| Crystal | Symmetry | Case | Functional | ⁷⁵As NQCC [MHz] | η$_{Q}$ | net unpaired spin inside the atomic Voronoi polyhedron [electrons] | PAW-sphere p spin population of the atom [electrons] |
|---|---|---|---|---|---|---|---|
| zinc-blende GaAs | F-43m | substitutional Zr on the Ga site ($\mathrm{Zr_{Ga}}$), charge 0, spin 1/2, about D2 symmetry, nucleus: As with 4 Ga at 2.44 to 2.45 Å, 6.22 Å from the atom with the most spin, mean of 4 alike | HSE | -6.01 | 0.11 | 0.003 | 0.001 |